At the rev-vdW-DF2 level, calomel (HgCl) (+1% (100) biaxial strain) (remark: doubtful) shows a hole mass (harmonic mean over directions) of 1.057 m_e.
According to GGA-PBEsol, ordered Sc0.5In0.5N in #166 has a hole mass (harmonic mean over directions) of 0.403 m_e.
According to GGA-PBE, O3 W1 in #129 (remark: doubtful) has a hole mass (harmonic mean over directions) of 1.699 m_e.
At the r²SCAN level, ordered Mg0.5Zn0.5Al2O4 in #8 ((001) in-plane biaxial strain of +1.5%, no out-of-plane cell relaxation) (remark: doubtful) shows a hole mass (harmonic mean over directions) of 5.372 m_e and an energy relative to the unstrained cell of 5.633 meV/atom.